Calculated properties

Compound  Symmetry  System  Theory  Remark  Total magnetic moment per atom [μB/atom]
(110)-oriented VSnS4 surface  No. 74  t_film = 9.8 Å  HSEsol  doubtful  0.12